| Formula | Symmetry | Case | Functional | Remark | Result |
|---|---|---|---|---|---|
| YScInN3 | I4mm | -3% biaxial strain in the (100) plane, other dimensions held | SCAN | - | energy relative to the unstrained structure 38.50 meV per atom; half-trace of the in-plane stress tensor (compression negative) -15.92 GPa |
| CsPbCl2Br perovskite | No. 123 | +2.4% isotropic strain within the (100) plane | rSCAN | - | energy relative to the unstrained structure 7.389 meV per atom; half-trace of the in-plane stress tensor (compression negative) 1.276 GPa |
| Tl3Mg | No. 194 | +1.5% uniaxial deformation along [11-20] | DFT-LDA | - | energy relative to the unstrained structure -0.242 meV per atom; uniaxial tensile stress (negative in compression) -0.081 GPa |
| In8TeS3Se4 | P3m1 | -2% uniaxial strain along [1-100] | SevenNet-0+D3(BJ) (machine-learned potential) | - | energy relative to the unstrained structure 1.650 meV per atom; uniaxial tensile stress (negative in compression) -0.930 GPa |
| Sr2GaAl2Ge | Pmm2 | +1.5% biaxial strain in the (100) plane | PET-OMat-S (machine-learned potential) | - | energy relative to the unstrained structure 3.411 meV per atom; half-trace of the in-plane stress tensor (compression negative) 1.351 GPa |
| Ga2AlSb3 | No. 6 | +2% uniaxial deformation along [001] | PET-OMat-S (machine-learned potential) | - | energy relative to the unstrained structure 3.203 meV per atom; uniaxial tensile stress (negative in compression) 1.682 GPa |
| S | No. 152 | +1.5% isotropic strain within the (0001) plane | PBE+D3(BJ) | - | energy relative to the unstrained structure 0.350 meV per atom; half-trace of the in-plane stress tensor (compression negative) 0.242 GPa |
| BiSb3Te6 | No. 160 | -2.4% uniaxial deformation along [1-100] | PBE+D3 | - | energy relative to the unstrained structure 3.277 meV per atom; uniaxial tensile stress (negative in compression) -1.297 GPa |
| 1T-SnSe2 | P-3m1 | -2.25% uniaxial strain along [0001] | r2SCAN+rVV10 | - | energy relative to the unstrained structure 1.235 meV per atom; uniaxial tensile stress (negative in compression) -0.645 GPa |
| ReSSe | No. 164 | +2% isotropic strain within the (0001) plane | PBE+D3(BJ) | doubtful | energy relative to the unstrained structure 5.158 meV per atom |
| CdHgAsI | R3m | -2% biaxial strain in the (0001) plane | DFT-LDA | - | energy relative to the unstrained structure 9.338 meV per atom; half-trace of the in-plane stress tensor (compression negative) -2.405 GPa |
| Ni3GeSi2 | No. 6 | +2% uniaxial deformation along [001], cell otherwise fixed | SevenNet-0 (machine-learned potential) | - | energy relative to the unstrained structure 3.355 meV per atom; uniaxial tensile stress (negative in compression) 4.294 GPa |